Relaxed structures from a DFT study of F on N's site next to Li on Ga's site in GaN (P63mc)

They can include metastable forms, forms that only their symmetry keeps from distorting, and reference structures, such as a clean host or a free molecule. Many lattices were held, and may come from another functional. Learned potentials proposed many of the starting structures, and made any amorphous part.

A supercell with the defect (1 F, 77 Ga, 1 Li and 77 N atoms, charge +1, net moment 1 μB), relaxed in HSE06:
156
Lattice="11.1438 -2.7574 5.1846 -1.592 -8.2721 10.3692 6.3679 -5.5148 -10.3692" pbc="T T T"
N 7.96 -6.434 -8.42
Ga 6.366 -7.348 -7.784
N 9.551 -7.352 -5.827
N 12.737 -7.353 -5.823
N 6.366 -7.346 -5.831
N 4.777 -4.598 -5.827
Ga 6.388 -9.162 -5.184
Ga 9.552 -9.186 -5.184
Ga 4.775 -6.429 -5.183
Ga 7.961 -6.433 -5.181
Ga 11.141 -6.437 -5.178
N 6.368 -9.192 -3.235
N 9.549 -9.191 -3.233
N 12.735 -9.192 -3.232
N 15.918 -9.191 -3.24
N 4.779 -6.436 -3.232
N 7.961 -6.435 -3.236
N 11.142 -6.436 -3.235
N 3.184 -3.679 -3.236
N 6.366 -3.676 -3.238
Ga 4.781 -10.085 -2.574
Ga 7.963 -10.107 -2.59
Ga 11.14 -10.103 -2.596
Ga 14.326 -10.103 -2.595
Ga 12.73 -7.351 -2.585
Ga 15.916 -7.354 -2.592
Ga 6.373 -7.347 -2.584
Ga 9.551 -7.349 -2.588
Ga 4.774 -4.597 -2.591
Ga 7.94 -4.607 -2.546
N 6.367 -12.866 -0.636
N 4.776 -10.115 -0.635
N 7.961 -10.112 -0.637
N 11.142 -10.104 -0.641
N 14.331 -10.117 -0.641
N 3.185 -7.357 -0.639
N 6.363 -7.368 -0.635
N 9.552 -7.351 -0.637
N 12.742 -7.365 -0.638
N 4.752 -4.593 -0.64
N 7.9 -4.611 -0.641
N 11.203 -4.612 -0.641
N 3.176 -1.842 -0.645
Li 9.552 -3.75 -0.188
Ga 4.781 -11.946 0.008
Ga 7.96 -11.942 0.003
Ga 11.122 -11.919 -0.002
Ga 14.329 -11.934 0.011
Ga 3.185 -9.19 0.004
Ga 6.372 -9.19 0.004
Ga 9.548 -9.176 -0.001
Ga 12.739 -9.187 -0.003
Ga 4.781 -6.433 -0.008
Ga 7.961 -6.403 -0.018
Ga 11.144 -6.405 -0.018
Ga 14.325 -6.434 -0.007
Ga 3.175 -3.682 -0.003
Ga 6.375 -3.71 -0.007
Ga 1.592 -0.918 0.001
N 9.553 -14.709 1.948
N 11.144 -11.951 1.948
N 11.148 -6.445 1.95
N 4.773 -11.953 1.953
N 7.96 -11.95 1.958
N 14.329 -11.952 1.956
N 3.184 -9.193 1.952
N 6.368 -9.2 1.961
N 9.551 -9.194 1.96
N 12.739 -9.199 1.951
N 1.592 -6.433 1.952
N 4.775 -6.434 1.95
N 7.955 -6.444 1.951
N 3.175 -3.675 1.952
N 6.352 -3.675 1.954
N 9.551 -3.678 2.179
Ga 6.365 -12.87 2.588
Ga 9.551 -12.871 2.589
Ga 12.734 -12.844 2.608
Ga 4.771 -10.115 2.588
Ga 7.961 -10.113 2.595
Ga 11.147 -10.108 2.586
Ga 14.332 -10.104 2.594
Ga 3.188 -7.355 2.584
Ga 6.363 -7.358 2.58
Ga 12.739 -7.361 2.584
Ga 9.552 -7.349 2.579
Ga 1.591 -4.595 2.589
Ga 4.76 -4.598 2.588
Ga 7.903 -4.63 2.591
Ga 11.198 -4.632 2.589
Ga 6.348 -1.855 2.606
Ga 3.179 -1.84 2.592
N 14.326 -15.617 4.544
N 6.365 -12.872 4.54
N 9.557 -12.874 4.54
N 12.736 -12.87 4.546
N 1.614 -10.107 4.546
N 4.778 -10.115 4.543
N 11.151 -10.115 4.541
N 3.192 -7.355 4.541
N 12.728 -7.356 4.542
N 6.366 -7.348 4.542
N 9.551 -7.348 4.542
N 1.589 -4.597 4.545
N 4.772 -4.593 4.544
N 7.953 -4.597 4.548
N 11.146 -4.596 4.547
N 7.963 -10.115 4.572
Ga 6.35 -9.181 5.147
Ga 9.576 -9.181 5.146
Ga 12.727 -14.702 5.195
Ga 4.774 -11.954 5.183
Ga 7.96 -11.981 5.165
Ga 11.142 -11.952 5.187
Ga 3.188 -9.194 5.181
Ga 12.744 -9.191 5.18
Ga 1.624 -6.433 5.183
Ga 4.776 -6.427 5.18
Ga 7.959 -6.436 5.179
Ga 11.146 -6.437 5.18
Ga 6.36 -3.675 5.188
Ga 9.549 -3.679 5.178
N 12.734 -14.707 7.139
N 7.961 -11.966 7.147
N 11.147 -11.948 7.132
N 3.19 -9.188 7.138
N 6.36 -9.184 7.14
N 9.564 -9.185 7.139
N 1.59 -6.434 7.136
N 4.775 -6.432 7.137
N 7.959 -6.434 7.137
N 11.141 -6.433 7.136
Ga 7.962 -10.12 7.48
Ga 9.571 -12.881 7.824
Ga 12.737 -12.869 7.782
Ga 1.601 -10.118 7.769
Ga 4.764 -10.125 7.763
Ga 11.161 -10.124 7.764
Ga 0.019 -7.368 7.791
Ga 3.185 -7.353 7.775
Ga 6.365 -7.337 7.763
Ga 9.552 -7.337 7.763
N 4.77 -10.117 9.722
N 11.151 -10.116 9.723
F 7.96 -10.006 9.734
N 3.184 -7.355 9.731
N 6.371 -7.345 9.724
N 9.549 -7.346 9.724
Ga 11.135 -11.981 10.362
Ga 3.153 -9.194 10.367
Ga 6.174 -9.085 10.432
Ga 9.747 -9.085 10.432
N 11.157 -11.947 12.323
N 6.364 -9.188 12.316
N 9.555 -9.188 12.317
Ga 7.959 -10.062 12.975
